Calculated properties

Q: What does r2SCAN+rVV10 give for BaPaBeAs3 (space group P21/m)?
A: The formation energy is -1.02 eV per atom.